compound, symmetry, case, method, result
clean (111) surface of copper, -, "surface Cu atom (bonded to 9 Cu, and to N of the adsorbate; 0.2 Å above the adsorbate-free surface's top heavy atom) beside intact adsorbed SiH2(NHtBu)2, θ = 0.67 nm⁻²", r2SCAN on r2SCAN+rVV10 geometries, ground-state q_Bader(Cu) 0.15 e; Bader charge of Cu with the core hole (hole charge included) 0.64 e
Cu2O, Pn-3m, "Zn on Cu's site next to a vacancy of O, charge +1", r2SCAN, "Cu Bader charge (mean of 3 atoms, 1.9 Å from defect centre) 0.26 e; O Bader charge (one atom, 2.7 Å from the defect center) -1.14 e; Cu Bader charge (mean of 6 atoms, 3.2 Å from defect centre) 0.56 e; O Bader charge (one atom, 3.7 Å from the defect center) -1.10 e; Cu Bader charge (mean of 3 atoms, 3.8 Å from defect centre) 0.55 e; Cu Bader charge (one atom, 4.1 Å from the defect center) 0.57 e"